{"compound": "single Ru atom on freestanding 1T-SnS2 monolayer with two S vacancies at nearest sites on opposite faces", "method": "RPBE on r2SCAN+rVV10 geometries", "remark": "not checked against measurements", "penetration barrier through the sheet from the landing site [eV]": 1.41}
{"compound": "one Sn atom on free-standing monolayer 1T-ZrS2 with one S vacancy in the upper face", "method": "HSE06+rVV10 on r2SCAN+rVV10 geometries", "remark": "not checked against measurements; assumes that the spin changes freely", "ΔE‡ for downward passage through the sheet, relative to the landing site on the upper face [eV]": 3.28, "energy barrier for penetration through the sheet from below, measured from the landing site [eV]": 2.28}